Calculated properties

Formula, Space group, Functional, Remark, Formation energy referenced to the Immm phases of Mo3B4 and Mo3Ga4 [meV/atom]
molybdenum gallium boride Mo3Ga2B2, #71, optPBE-vdW, doubtful: it includes the strain energy of another functional's geometry, 285.0